1. C2NdNi in Amm2, #38, double counting: fixed, bands: r2scan, kelvin: 600: r2SCAN+DMFT at 600 K with a fixed double counting, paramagnetic (remark: 4f levels left out) DMFT-calculated electronic gap of the paramagnet 0.0 eV, DMFT mass enhancement 1/Z 1.06
2. B2HfNi2 in C2/c, #15: r²SCAN computed Eg 0.00 eV
3. pseudobrookite Fe2O5Ti: r2SCAN+U net magnetization 0.00 Bohr magnetons per atom
4. Nb2NiO9Sr3 in P-3m1, #164: r²SCAN B0 160 GPa
5. Al2GeN4Zn in I-42m, #121: r²SCAN D_calc 4.74 g/cm³, E_compound − E_competing phases 9 meV per atom, cohesive energy of the solid 4.94 eV/atom
6. OPYZn in R-3m, #166: AFQMC on cohesion (with the RPA's size correction) AFQMC atomization energy per atom 5.01 eV/atom, ratio of the correlation contribution to the total cohesive energy 34 %
7. orthorhombic O3SrTc: r²SCAN average volume per atom 12.4 Å³/atom
8. Cs2LiGaF6 in P-3m1: r²SCAN B0 29 GPa
9. SrMg2P2 in P-3m1: r²SCAN average volume per atom 23.1 Å³/atom
10. MnVO4 in Cmcm, u: 9.9, double counting: following, bands: pbesol, kelvin: 600: PBEsol+DMFT at 600 K with U = 9.9 eV, paramagnetic DMFT-calculated electronic gap of the paramagnet 1.66 eV, largest long-time local moment (z component, paramagnetic DMFT) 3.88 μB, maximum root-mean-square z component of the instantaneous local moment in DMFT 3.96 μB
11. Ga8Os4Zr3 in Fm-3m, #225: r²SCAN net magnetization 0.00 Bohr magnetons per atom
12. α-Zn2V2O7 in C2/c: HSE computed minimum direct band gap 4.15 eV
13. CNb2Sn MAX phase: r2SCAN+DMFT at 600 K with a fixed double counting share of the density of states projected onto magnetic ions at the poorer gap edge in dynamical mean-field theory (0 if there is no gap or a wide band sets it) 0.00 %
14. GaV8 in I4/mmm, #139: r²SCAN net magnetization 0.00 Bohr magnetons per atom
15. chalcopyrite ZnSnAs2 in I-42d: r²SCAN D_calc 5.48 g/cm³, E_compound − E_competing phases -93 meV per atom, cohesive energy of the solid 2.88 eV/atom; vs experiment: density 5.53 g/cm³ (298 K, pycnometry)
16. Al2CeCu4 in I4/mmm, #139: r²SCAN B0 105 GPa